Computed values

Task: estimate the EAM (force field) result for cubic AgMg₂Ni in Fm3̄m.
Answer: elastic constant C11 68.89 GPa, elastic constant C12 80.09 GPa and elastic constant C44 48.56 GPa

Task: estimate the PBEsol result for trigonal As₂CaCu₂ in P3̄m1 (remark: doubtful: the cell is unstable against strain in DFT).
Answer: elastic constant C11 80.49 GPa, elastic constant C12 35.75 GPa, elastic constant C13 99.50 GPa, elastic constant C33 40.08 GPa and elastic constant C44 15.43 GPa

Task: estimate the PET-OMAD-S (machine-learned potential) result for tetragonal MgPtRhTi in P4̄2m.
Answer: elastic constant C11 144.3 GPa, elastic constant C12 202.2 GPa, elastic constant C13 130.5 GPa, elastic constant C33 212.1 GPa, elastic constant C44 75.76 GPa and maximum zone-centre phonon frequency ω_max of the modelled cell 353.4 cm⁻¹

Task: estimate the EAM (force field) result for rhombohedral Ag₄Al₂Mg in R3̄m (remark: doubtful: it relaxed to a cell whose proportions differ from the given one's by over 8%).
Answer: elastic constant C11 135.7 GPa, elastic constant C12 73.89 GPa, elastic constant C13 57.05 GPa, elastic constant C33 145.5 GPa and elastic constant C44 14.18 GPa